First-principles data

According to harmonic transition-state theory on rev-vdW-DF2, the reaction HfCpN* → Hf(Cp)* + N* on Hf/N-terminated HfN(100) (remark: this method missed its lab check on barriers) has a lg(k_fwd/s⁻¹) at 200 °C of -16.5, a lg(k_fwd/s⁻¹) at 300 °C of -11.4, a lg(k_fwd/s⁻¹) at 400 °C of -7.8 and a base-10 logarithm of the per-site reverse rate constant in s⁻¹ at 300 °C and unit coverages of 10.7.
At the PBEsol on HSE06 geometries level, F substituting for O neighboring Ga substituting for Zr in monoclinic zirconium oxide (charge -1, spin 1/2, on the O site with 3 Zr at a mean 2.09 Å, about C1 symmetry, nucleus: Zr with 7 O at 2.03 to 2.30 Å, 3.44 Å from the atom with the most spin) (remark: this charge is never the stable one) shows a CQ(⁹¹Zr) of -29.3 MHz and a ∫(ρ↑ − ρ↓) dV over the atom's Voronoi cell of 0.024 electrons.
According to r²SCAN+rVV10, a gain peak (mostly the antisymmetric deformation of CH3 bonded to Si) in the infrared difference spectrum (after less before, reacting groups only, field normal to the surface, 20 cm-1 line width) of the step SiMe3(NMe2) → SiMe3* + NMe2* on bare gold (111) substrate (1.2 nm² cell) (remark: not checked against measurements; the real surface's full reconstruction is left out; the product may have lower forms) has a per-cell gain in infrared absorption intensity, given as that of one equally tall line of 2.3 km/mol.
According to HSE06, an H interstitial near where Si₃N₄ meets the (11̄00) face of GaN (0.0 Å into the GaN from interface 2, bonded to 1 N at charge +1, bonded to 1 Si at charge -1) (remark: one site in one model; the defect moves or rebonds away from this site; the H stays a proton, with its electrons on the stack's own atoms; its depth differs with its charge; this method missed its lab check) has a disproportionation energy U_eff for 2 D^q → D^(q+1) + D^(q−1), q = 0 of -1.25 eV.
At the binary-encounter-Bethe (BEB) theory on G0W0 levels//ωB97X-D3(BJ) level, gaseous SnMe3(OPh) (name: trimethyl(phenoxo)tin) (remark: not checked against measurements) shows an electron-impact total ionization cross section (TICS) at 8 eV of 0.0253 Å², an electron-impact total ionization cross section (TICS) at 10 eV of 0.630 Å², an electron-impact total ionization cross section (TICS) at 12 eV of 1.92 Å², an electron-impact total ionization cross section (TICS) at 15 eV of 4.93 Å², an electron-impact total ionization cross section (TICS) at 20 eV of 11.6 Å² and an electron-impact total ionization cross section (TICS) at 30 eV of 21.0 Å².
According to r²SCAN+rVV10//rev-vdW-DF2, the reaction Mo(N(CH3)2)4* + H* → Mo(N(CH3)2)3* + HN(CH3)2* on Mo(321) precovered with 10.8 H per nm² (1.67 nm² cell) (remark: the same calculation in rev-vdW-DF2 missed its lab check on clean surfaces' barriers; only an estimate, as no saddle converged) has an activation energy relative to the separately adsorbed reactants of 1.16 eV.
According to r²SCAN, Ga diffusion by exchange with a vacancy in vanadium mononitride (VN) (No. 187) (on V's site, paired with a vacancy of V) (remark: this method missed its lab check; a structure wasn't relaxed in its final electronic state) has an activation energy of diffusion at a fixed vacancy concentration of 1.92 eV.
According to RPBE ΔSCF on r²SCAN+rVV10 geometries, a C atom (in C3H8N; bonded to 3 H and N) of reacted Ti(NEtMe)4 (split into C9H24N3Ti (on Si and Ti) and C3H8N (on Ti)) on bare C54-TiSi2(001) (coverage 0.64 per nm²) (remark: its lab check passed, but had no case like this; the thin slab distorts; the surface is metastable, as it has a lower form; other products may be lower) has a C 1s binding energy (referenced to the Fermi level, calibrated to one measured line) of 285.23 eV.
According to ωB97M-V/C-PCM//B3LYP-D4, H₃O⁺-assisted cleavage of the Hf–N bond in HfF₃-NHHf(OH)₃ (a model cluster for the oxidized hafnium nitride surface) by HF in water (3 further explicit waters, etchant at 1 mol/L, its parts already together, a path on which the metal first binds the new group) (remark: this method missed its lab check; the metal has fewer neighbors than in many solids, so may react far more easily than its film; the metal may hold too few waters; ωB97M-V's barriers on metals are below measured ones; forms with a further bridge, which can be much lower, were left out) has a free energy of activation ΔG_act (25 °C, max. rise from reactants or any prior minimum) of 40.1 kJ/mol and a log10 k (Eyring, per bond, k in s⁻¹, 25 °C, 1 M preassociated etchant) of 5.8.
According to LC-ωPBE-D3(BJ)/SMD//B3LYP-D4, the aqueous cleavage of the Si-O bond of SiF3-OSiH3 (a cluster model of SiO2) by acid hydrolysis with H3O⁺ (2 further explicit waters, etchant at 1 mol/L, associative path) (remark: this method missed its lab check; probably too high, as the hydronium must stay beside the bond) has a free energy of activation ΔG_act (25 °C, max. rise from reactants or any prior minimum) of 67.0 kJ/mol and a base-10 logarithm of the per-bond Eyring rate in s⁻¹ at 25 °C and an etchant concentration of 1 mol L⁻¹ of 1.1.
According to HSE06, S on O's site in MgZnO2 (Pmc21) (an ordered alloy, on the 2a site with 2 Mg + 2 Zn neighbours at a mean 1.98 Å) has a highest stable charge q of 2 e and a lowest charge state that is stable of 0.00 e.
At the r²SCAN+rVV10 level, the band of the O-H stretch of hydrogen-bonded OH bonded to Hf and Si (one mode per cell) at the reacting site before the step O-H* + O-HfI3* → (O)2HfI2* + HI (earlier: HfI4 binds at O-H and loses I as HI) on SiO₂ (amorphous, surface OH: 4.1 nm⁻²) (1.5 nm² cell) (remark: such values missed their lab check in r2SCAN+rVV10; one small patch, and a learned potential made the glass) shows a harmonic vibrational frequency of 3431 cm⁻¹ and a harmonic wavenumber after deuteration (H → D) of 2498 cm⁻¹.